Computed values

reaction Pt(MeCp)(CH3)3* + H* → Pt(MeCp)(CH3)2* + CH4* on Pt(111) by rev-vdW-DF2 → Pt-C separation at the saddle point for the dissociating bond 2.38 angstrom, r(C···H) of the newly forming bond in the transition structure 1.54 angstrom, ν<sub>imag</sub> of the transition state (magnitude, slab frozen) 743 cm⁻¹, q<sub>ads</sub>(TS), net Bader charge 0.39 e, E<sub>ZPE</sub>(TS) − E<sub>ZPE</sub>(IS) -0.06 eV